Calculated properties

Compound & Symmetry & Method & Calculated E$_{gap}$ [eV] \\
\hline
SnPbSe$_{2}$ & P4/mmm & DFT-PBE & 0.00 \\